Simulation summary

2H-SiGe was studied in PET-OMat-S (machine-learned potential), where its energy relative to the I-4m2 phase equals -317.2 meV atom⁻¹.